Calculated properties

compound, case, functional, remark, result
"cleavage of the Si–N bond of Si(OH)2-NH in cyclic Si(OH)2NH(SiH2NH)2, a cluster model for silicon nitride, by aqueous HF2⁻", "with 3 extra explicit water molecules and 1 M etchant, via an associative route other than the lowest route identified", LC-ωPBE-D3(BJ)/SMD//B3LYP-D4, this method missed its lab check; ωB97M-V's Si-N barriers are far below those from measured etch rates, Gibbs energy of activation at 25 °C taken as the largest increase from the reactants or any preceding minimum 65.2 kJ/mol
aqueous-phase hydrolysis of the Si-Ge linkage by water in the SiHF2-GeH3 cluster representing SiGe, "microsolvated by 3 additional waters, in pure water, associative channel, not the lowest located", PBE0-D3(BJ)/SMD//B3LYP-D4, this method missed its lab check; ωB97M-V's barriers for Ge and SiGe are far above those from measured etch rates, Gibbs energy of activation at 25 °C taken as the largest increase from the reactants or any preceding minimum 63.8 kJ/mol
aqueous cleavage of the Si-O bond of Si(CH3)3-OSi(OH)3 (a cluster model of a silylated oxide or low-k film) by acetic acid, "1 M etchant, 3 more waters treated explicitly, associative channel", PBE0-D3(BJ)/SMD//B3LYP-D4, this method missed its lab check, Gibbs energy of activation at 25 °C taken as the largest increase from the reactants or any preceding minimum 121.5 kJ/mol; log10 of the per-bond transition state theory rate in s⁻¹ at 25 °C in 1 M etchant -8.5
the aqueous cleavage of the Si-O bond of Si(OH)2F-OSiH3 (a cluster model of SiO2) by water (helped by ethylenediamine), "3 further explicit waters, etchant at 1 mol/L, associative path", LC-ωPBE-D3(BJ)/SMD//B3LYP-D4, this method missed its lab check, Gibbs energy of activation at 25 °C taken as the largest increase from the reactants or any preceding minimum 44.6 kJ/mol; log10 of the per-bond transition state theory rate in s⁻¹ at 25 °C in 1 M etchant 5.0
the aqueous oxidation of the Ge-Si bond of Ge(SiH3)(OH)2-SiH3 (a cluster model of SiGe) by ClO⁻, "3 further explicit waters, etchant at 1 mol/L, multistep oxidation", ωB97M-V/C-PCM//B3LYP-D4, this method missed its lab check; ωB97M-V's barriers for Ge and SiGe are far above those from measured etch rates, Gibbs energy of activation at 25 °C taken as the largest increase from the reactants or any preceding minimum 33.5 kJ/mol; log10 of the per-bond transition state theory rate in s⁻¹ at 25 °C in 1 M etchant 6.9
Si–Si oxidation in Si(OH)3–SiH3 (Si cluster model) by CH3COOOH(aq), "microsolvated by 3 additional H2O, c(etchant) = 1 mol/L, oxidation in multiple steps", DLPNO-CCSD(T)/CBS//B3LYP-D4 plus ωB97M-V/SMD solvation, this method missed its lab check, Gibbs energy of activation at 25 °C taken as the largest increase from the reactants or any preceding minimum 94.6 kJ/mol; log10 of the per-bond transition state theory rate in s⁻¹ at 25 °C in 1 M etchant -3.8
the aqueous oxidation of the Si-Si bond of SiH2(OH)-SiH2OH (a cluster model of silicon) by H2O2, "3 further explicit waters, etchant at 1 mol/L, an alternative to the lowest path found, multistep oxidation", PBE0-D3(BJ)/SMD//B3LYP-D4, this method missed its lab check, Gibbs energy of activation at 25 °C taken as the largest increase from the reactants or any preceding minimum 77.5 kJ/mol
the aqueous cleavage of the Ge-O bond of GeF3-OSiH3 (a cluster model of SiGe's oxide) by HF with H3O⁺, "3 further explicit waters, etchant at 1 mol/L, its parts already together, associative path", ωB97M-V/SMD//B3LYP-D4, "this method missed its lab check; rough, as its top isn't a saddle", Gibbs energy of activation at 25 °C taken as the largest increase from the reactants or any preceding minimum 41.9 kJ/mol; log10 of the pseudo-first-order Eyring rate constant per bond in s⁻¹ at 25 °C and 1 mol/L preassociated etchant 5.4
aqueous cleavage of the Si-H bond of Si-H on the dimer of a nine-atom cage cut from Si(100) and capped with H (a cluster model of silicon) by HF2⁻, "3 additional explicit waters, etchant concentration 1 mol/L, direct mechanism with no adduct formation, alternative to the lowest-energy path located", r²SCAN-D4/SMD//B3LYP-D4, this method missed its lab check, Gibbs energy of activation at 25 °C taken as the largest increase from the reactants or any preceding minimum 110.6 kJ/mol
F⁻-induced Ge–Sn bond scission in the GeSn model cluster GeF3-SnH3 in water, "1 M etchant, 3 more waters treated explicitly, associative channel", ωB97M-V/SMD//B3LYP-D4, this method missed its lab check, Gibbs energy of activation at 25 °C taken as the largest increase from the reactants or any preceding minimum 117.3 kJ/mol; log10 of the per-bond transition state theory rate in s⁻¹ at 25 °C in 1 M etchant -7.7; log_10 of the per-bond second-order Eyring rate constant (M⁻¹ s⁻¹) at 25 °C in the dilute limit -7.6
"aqueous oxidation of the Si-H bond of Si(OH)-H on an edge of a ten-atom cage cut from silicon and capped with H, as on a (100) face (a cluster model of silicon) by peracetic acid", "explicit solvation by 3 further H2O, 1 mol/L etchant, a pathway other than the lowest identified, oxidation proceeding in one step", r²SCAN-D4/SMD//B3LYP-D4, this method missed its lab check, Gibbs energy of activation at 25 °C taken as the largest increase from the reactants or any preceding minimum 61.6 kJ/mol
Si–Si oxidation in SiH2(OH)–SiH2OH (Si cluster model) by CH3COOOH(aq), "explicit solvation by 3 further H2O, 1 mol/L etchant, a pathway other than the lowest identified, oxidation proceeding in one step", ωB97M-V/SMD//B3LYP-D4, this method missed its lab check, Gibbs energy of activation at 25 °C taken as the largest increase from the reactants or any preceding minimum 76.0 kJ/mol
H3PO4-mediated Si–O bond scission in the SiO2 model cluster Si(OSiH3)2(OH)-OSiH3 in water, "1 M etchant, 3 more waters treated explicitly, associative channel", r²SCAN-D4/SMD//B3LYP-D4, this method missed its lab check, Gibbs energy of activation at 25 °C taken as the largest increase from the reactants or any preceding minimum 74.3 kJ/mol; log10 of the per-bond transition state theory rate in s⁻¹ at 25 °C in 1 M etchant -0.2
aqueous Ge-Sn oxidation by CH3CO3H (GeSn cluster model: GeH2(OH)-SnH3), "3 additional explicit water molecules, 1 M etchant, single-step oxidation", ωB97M-V/C-PCM//B3LYP-D4, "this method missed its lab check; B3LYP-D4 and ωB97M-V disagree, so the saddle may be misplaced; probably too high, as this functional overestimates saddles with a long O-O bond", Gibbs energy of activation at 25 °C taken as the largest increase from the reactants or any preceding minimum 126.2 kJ/mol; log10 of the per-bond transition state theory rate in s⁻¹ at 25 °C in 1 M etchant -9.3
the aqueous cleavage of the Ge-S bond of Ge(OH)3-SGeH3 (a cluster model of sulfur-passivated germanium) by H3PO4, "3 further explicit waters, etchant at 1 mol/L, associative path", PBE0-D3(BJ)/SMD//B3LYP-D4, this method missed its lab check, Gibbs energy of activation at 25 °C taken as the largest increase from the reactants or any preceding minimum 73.9 kJ/mol; log10 of the per-bond transition state theory rate in s⁻¹ at 25 °C in 1 M etchant -0.2
the aqueous cleavage of the Si-O bond of Si(OH)3-OSn(OH)3 (a cluster model of a silicate of Sn) by water, "3 further explicit waters, in pure water, an alternative to the lowest path found, associative path", r²SCAN-D4/SMD//B3LYP-D4, "this method missed its lab check; the metal has fewer neighbors than in many solids, so may react far more easily than its film; the metal may hold too few waters; forms with a further bridge, which can be much lower, were left out", Gibbs energy of activation at 25 °C taken as the largest increase from the reactants or any preceding minimum 61.6 kJ/mol